Calculated properties

Mg3BeSe4 in I-42m, No. 121 by r²SCAN+rVV10 => density 3.51 g/cm³, energy above competing phases 51 meV/atom, cohesive energy 3.81 eV/atom
MoZn7 in Fm-3m, No. 225 by r2SCAN => density 8.04 g/cm³, cohesive energy 2.01 eV/atom, states at Fermi level 0.274 per eV per atom
Sr2InTaO6 in I4/m, No. 87 by r2SCAN => density 7.01 g/cm³, energy above competing phases 7 meV/atom, cohesive energy 6.07 eV/atom
CeNi2Al3 in P6/mmm by r2SCAN => density 5.82 g/cm³, energy above competing phases 13 meV/atom, cohesive energy 4.62 eV/atom, states at Fermi level 0.66 per eV per atom
barium metavanadate in C222, No. 21 by r²SCAN+U => density 3.92 g/cm³, energy above competing phases -11 meV/atom
Sc3UN4 in Cmmm, No. 65 by r2SCAN => density 7.25 g/cm³, energy above competing phases 45 meV/atom, cohesive energy 6.56 eV/atom, states at Fermi level 0.30 per eV per atom
HfZrO4 in Cmmm by r2SCAN => density 7.27 g/cm³, energy above competing phases 54 meV/atom, cohesive energy 7.63 eV/atom
Ba16CoSc7Mo8O48 in Fmmm, No. 69 by r²SCAN+U => density 6.21 g/cm³, energy above competing phases -1 meV/atom
Zr3RuO in Cmcm, No. 63 by LDA => density 8.15 g/cm³, energy above competing phases 53 meV/atom, states at Fermi level 0.53 per eV per atom
GaSb3O6 in Cmc21 by r2SCAN => density 5.49 g/cm³, energy above competing phases 144 meV/atom, cohesive energy 4.18 eV/atom
Ag2PbHgSeS3 in Cm, No. 8 by r²SCAN+rVV10 => density 6.43 g/cm³, energy above competing phases 121 meV/atom, cohesive energy 2.93 eV/atom, states at Fermi level 0.04 per eV per atom
BiCu7O12 in Im-3, No. 204 by r2SCAN => density 7.30 g/cm³, energy above competing phases 29 meV/atom, cohesive energy 3.87 eV/atom
diyttrium triselenide in R-3m, No. 166 by r²SCAN+D4 => density 4.80 g/cm³, energy above competing phases 82 meV/atom; vs experiment: Y2Se3 (Fddd): density 5.13 g/cm³
Pd2AuGa in P4/mmm, No. 123 by r²SCAN+rVV10 => density 13.24 g/cm³, energy above competing phases 18 meV/atom, cohesive energy 4.41 eV/atom, states at Fermi level 0.29 per eV per atom
LuInO3 in Ibca, No. 73 by r²SCAN+rVV10 => density 8.36 g/cm³, energy above competing phases 30 meV/atom, cohesive energy 6.04 eV/atom; vs experiment: LuInO3 (P63cm): density 8.3 g/cm³
LiCuAl2S4 in I-4 by r2SCAN => density 2.77 g/cm³, energy above competing phases 6 meV/atom, cohesive energy 4.27 eV/atom